Calculated properties

We ran Stillinger-Weber (force field) on Zn2Hg2CdSe5 (space group R3m) and found that its elastic constant C44 is 20.10 GPa, its isotropic Poisson ratio (VRH) is 0.314, its longitudinal sound velocity v_l (polycrystalline) is 3.685 km s⁻¹, its isotropic aggregate V_S is 1.917 km s⁻¹ and its Debye temperature from elastic wave velocities is 216.4 K.

We ran TASK on In2AgLiSe4 (space group I-4) and found that its electron effective mass is 0.23 m₀.